Computed values

1. In2AlNSb2 [P3m1]: PET-MAD-S 1.6 (machine-learned potential) lowest zone-center optical phonon frequency (negative if imaginary) 31.82 cm-1
2. In3AlAs4 [P3m1, No. 156], biaxially strained by +1.5% in the (0001) plane: GGA-PBEsol lowest zone-center optical phonon frequency (negative if imaginary) 35.84 cm-1
3. VW2 [I4/mmm, No. 139], sheared by +4.5% between the [001] and [110] axes: GGA-PBEsol lowest zone-center optical phonon frequency (negative if imaginary) 164.7 cm-1
4. KPt2As2 [I4/mmm, No. 139], same cell size and shape as KCo2As2: PET-OMat-S (machine-learned potential) lowest zone-center optical phonon frequency (negative if imaginary) 27.75 cm-1
5. TaRuIrAl [Pmmm, No. 47]: HSEsol lowest zone-center optical phonon frequency (negative if imaginary) 103.6 cm-1
6. LaZn2Ga3 [P6/mmm]: MACE-MPA-0 (machine-learned potential) lowest zone-center optical phonon frequency (negative if imaginary) 43.08 cm-1
7. MoPt [Pmma, No. 51], biaxially strained by -1.6% in the (010) plane: SevenNet-l3i5 (machine-learned potential) lowest zone-center optical phonon frequency (negative if imaginary) 54.12 cm-1
8. anti-ReO3-type Na3N: HSE lowest zone-center optical phonon frequency (negative if imaginary) 103.6 cm-1